[harmonic transition-state theory on RPBE//rev-vdW-DF2] elementary step MoO2Cl2* → MoOCl2* + O* on O-covered Mo(321) with 10.8 preadsorbed O atoms per nm², periodic surface cell of 1.11 square nanometres (remark: the layer rearranges into a higher form than its reference, and a lower one may exist; an adsorbed state may be short-lived; the barrier may be far too high, as the path may not begin at the reactant's lowest pose; the saddle has no imaginary mode on a rigid slab; an earlier saddle may be higher; may be too fast, as any rise to the separated fragments isn't counted): log10(k_f/s⁻¹) at 200 °C = 8.0, log10(k_f/s⁻¹) at 300 °C = 8.9, log10(k_f/s⁻¹) at 400 °C = 9.5
[harmonic transition-state theory on rev-vdW-DF2] dissociation step *NH2NH → *NH2 + *NH on the (111) facet of Ir (remark: this method missed its lab check on barriers): log10(k_f/s⁻¹) at 200 °C = 7.7, log10(k_f/s⁻¹) at 300 °C = 8.8, log10(k_f/s⁻¹) at 400 °C = 9.5, lg(k_rev/s⁻¹) at 300 °C, site-normalised, unit coverages = -1.3
[harmonic transition-state theory on RPBE//rev-vdW-DF2] CH3C* → CH3* + C* on Si-terminated tetragonal MoSi2(112): log10(k_f/s⁻¹) at 200 °C = -11.0, log10(k_f/s⁻¹) at 300 °C = -6.7, log10(k_f/s⁻¹) at 400 °C = -3.6
[harmonic transition-state theory on r²SCAN+rVV10//rev-vdW-DF2] decomposition of surface-bound (CH3)2NNH2 to surface-bound CH3N(CH2)NH2 and hydrogen adatom on Rh(111) (remark: the same calculation in rev-vdW-DF2 missed its lab check on barriers; the slab's lower magnetic state isn't used): log10(k_f/s⁻¹) at 200 °C = 6.8, log10(k_f/s⁻¹) at 300 °C = 7.8, log10(k_f/s⁻¹) at 400 °C = 8.5, lg(k_rev/s⁻¹) at 300 °C, site-normalised, unit coverages = 4.3, log₁₀ of the surface reaction probability per collision from the gas phase at 300 °C = 0.0
[harmonic transition-state theory on rev-vdW-DF2] the reaction AlBr2* → AlBr* + Br* on W(110) (remark: this method missed its lab check on barriers; a bond is so stretched that an adsorbate may be little more than its pieces; the barrier may be far too high, as the path may not begin at the reactant's lowest pose; the path may not begin at the reactant's pose; the saddle is mainly another motion than the bond's breaking): log10(k_f/s⁻¹) at 200 °C = 8.1, log10(k_f/s⁻¹) at 300 °C = 8.8, log10(k_f/s⁻¹) at 400 °C = 9.3
[harmonic transition-state theory on rev-vdW-DF2] reaction Ru(Me-amd)2(CO)2* → Ru(Me-amd)2(CO)* + CO* on Ru/Si-terminated CsCl-type RuSi(110), Me-amd: N,N'-dimethylacetamidinate (remark: this method missed its lab check on barriers; no saddle, as the path falls straight to the products): log10(k_f/s⁻¹) at 200 °C = 10.1, log10(k_f/s⁻¹) at 300 °C = 10.0, log10(k_f/s⁻¹) at 400 °C = 10.0, lg(k_rev/s⁻¹) at 300 °C, site-normalised, unit coverages = -9.6, log₁₀ of the surface reaction probability per collision from the gas phase at 300 °C = -1.2
[harmonic transition-state theory on RPBE//rev-vdW-DF2] the reaction CH3CCHC* → CH3C* + CHC* on Ni/Si-terminated NiSi(111): log10(k_f/s⁻¹) at 200 °C = -9.2, log10(k_f/s⁻¹) at 300 °C = -5.3, log10(k_f/s⁻¹) at 400 °C = -2.6, lg(k_rev/s⁻¹) at 300 °C, site-normalised, unit coverages = 1.8
[harmonic transition-state theory on r²SCAN+rVV10//rev-vdW-DF2] reaction NiO(EtCp)* → NiO* + (EtCp)* on Ni(111) (remark: the same calculation in rev-vdW-DF2 missed its lab check on barriers; the saddle has no imaginary mode on a rigid slab; close to its periodic image, so may depend on the cell's size; DFT didn't follow the whole path): log10(k_f/s⁻¹) at 200 °C = 5.0, log10(k_f/s⁻¹) at 300 °C = 6.2, log10(k_f/s⁻¹) at 400 °C = 7.1, lg(k_rev/s⁻¹) at 300 °C, site-normalised, unit coverages = 9.6